Computed values

amorphous InGaZnO4, O atom (bonded to 3 In and 1 Ga; 3.86 Å from the defect) at an O vacancy (charge +2; the missing O was bonded to 1 In and 3 Zn; nearest metals Zn at 2.0 Å, In at 2.2 Å, Zn at 2.4 Å, Zn at 2.7 Å and Zn at 3.3 Å); LAK on r2SCAN geometries (remark: such values missed their lab check; a learned potential made the glass; includes a lasting rearrangement of the glass); quadrupole coupling C_Q of ¹⁷O: 2.03 MHz